WSiC2 [R3m], (11-20) surface, 7.8 Å film by r2SCAN (remark: doubtful: it includes the strain energy of another functional's geometry) -> surface energy σ 2.06 J/m2
ZrOSe(001) [P2₁3], 8.7 Å slab by SevenNet-0 (machine-learned potential) -> surface energy σ 0.91 J/m2